First-principles data

Calculations on the (0001) surface of LiMg4Ru2H13 [P63/mmc] (ending in MgH3 over Ru, from the bulk band edges) with HSE yield an electron affinity (EA) of 1.8 eV. Calculations on F at the S position (F$_{S}$) in ordered Mg$_{0.2}$Cd$_{0.8}$S [R3m] (on the 3a site, fractional coordinates 0, 0, 0.35) with r²SCAN+rVV10 with HSE06 band edges yield a PL band width W(300 K) for hole capture by the -1 state of 0.49 eV. With r²SCAN, we obtain for NiO$_4$Zn$_2$(101) surface [Imma] (Zn-terminated, with 4 O beneath) a work function of 6.8 eV. Calculations on a C vacancy (V$_{C}$) in C$_{18}$H$_{15}$CrNO$_3$ [P-1] (2i site at (0.01, 0.17, 0.91), in equilibrium with the host's decomposition products) with r²SCAN+rVV10 with HSE06 band edges yield an E$_{form}$ at the VBM (q = 0) of 0.82 eV, an E$_{form}$ at the VBM (q = -1) of 4.05 eV and an E$_{form}$ at the VBM (q = -2) of 7.56 eV. With HSE, we obtain for a chemically disordered alloy of BaMo$_{0.7}$Sn$_{0.3}$(PO$_4$)$_2$ [P-1] a calculated band-gap energy of 2.1 eV. With r²SCAN with HSE06 band edges, we obtain for interstitial H in Na5Nd4Si4O16F [I-4] (in the growth that favours it most) a defect formation energy at mid-gap of 1.34 eV. With r²SCAN, we obtain for C on O's site next to interstitial H in monoclinic HfO2 [P21/c] (remark: C_O–H_i(+5) may not be converged) a metastable (5+/6+) thermodynamic transition level above the valence band edge of -0.14 eV and a metastable (4+/5+) thermodynamic transition level above the valence band edge of 1.59 eV. Calculations on a Ta vacancy (V$_{Ta}$) in alumotantite (AlO$_4$Ta) (in the growth environment that most promotes this defect) with r²SCAN with HSE06 band edges yield a defect formation energy at mid-gap of 5.88 eV. Calculations on antisite In on the S sublattice (In$_{S}$) in AgIn$_5$S$_8$ [F-43m] (on the 16e position, fractional coordinates 0.38, 0.38, 0.38) with HSE (remark: further charges may be stable) yield a (2+/3+) thermodynamic transition level above the valence band edge of 0.85 eV, a (2+/3+) thermodynamic transition level below the conduction band edge of 0.10 eV, a (+/2+) thermodynamic transition level above the valence band edge of 0.90 eV, a (+/2+) thermodynamic transition level below the conduction band edge of 0.05 eV, a (0/+) thermodynamic transition level above the valence band edge of 0.94 eV and a (0/+) thermodynamic transition level below the conduction band edge of 0.01 eV. With r²SCAN with HSE06 band edges, we obtain for antisite Hf on the Si sublattice (Hf$_{Si}$) in HfO$_7$Si$_2$Sn [C2] (remark: further charges may be stable) a (2-/0) thermodynamic transition level above the valence band edge of 3.03 eV and a (2-/0) thermodynamic transition level below the conduction band edge of 1.13 eV. Calculations on interstitial Nb in ScNbO4 [Pnc2] with HSE (remark: further charges may be stable) yield a (0/+) thermodynamic transition level above the valence band edge of 4.00 eV, a (0/+) thermodynamic transition level below the conduction band edge of 0.92 eV, a (-/0) thermodynamic transition level above the valence band edge of 4.46 eV and a (-/0) thermodynamic transition level below the conduction band edge of 0.46 eV. Calculations on a chemically disordered alloy of Cu$_{0.875}$Ag$_{0.125}$GaS$_2$ [I-42d] with r²SCAN yield an E$_f$ of -0.7 eV per atom.